We ran PBEsol on Hf4ZrC5 in R-3m (+1% biaxial strain in the (0001) plane) and found that its density of states N(E) averaged over approximately E$_F$ ± 0.2 eV is 0.147 states/eV per atom. When InGa$_3$O$_6$ in R3, No. 146 (+1.5% [0001] uniaxial strain, lateral dimensions fixed) is calculated with PBEsol, the mean nearest-neighbour distance is 1.963 angstrom, the shortest In–neighbor distance in the first coordination shell is 2.091 angstrom and the maximum first-shell bond length around indium is 2.265 angstrom. When Hf$_2$TiGeO$_8$ in Cm, No. 8 (biaxial ε$_∥$ = +1%, (001) plane) is calculated with HSEsol, the calculated E$_g$^dir is 4.632 eV. When ice VIII (water) (biaxial ε$_∥$ = +1%, (001) plane) is calculated with revPBE+D3, the strain energy per atom is 0.270 meV per atom and the average in-plane stress (σ$_{xx}$ + σ$_{yy}$)/2 (tensile > 0) is 0.742 GPa. We ran r²SCAN on GeSiO$_4$ in Cmmm, No. 65 (+1.2% [100] uniaxial strain) and found that its min. optical phonon freq. at Γ (imag. as negative) is 198.1 cm^-1 and its ⟨ε$_∞$⟩ is 3.615. We ran PBE0 on Hg$_4$SSe$_2$Te in P3m1, No. 156 and found that its calculated E$_g$^dir is 0.683 eV. We ran mBJ on MgCd$_2$ZnS$_4$ in P3m1, No. 156 (+1.6% [11$\bar{2}$0] uniaxial strain) and found that its electron effective mass m* is 0.32 m_e. We ran revTPSS on CdSnCuO$_3$ in Pmm2, No. 25 and found that its density of states N(E) averaged over approximately E$_F$ ± 0.4 eV is 0.194 states/eV per atom.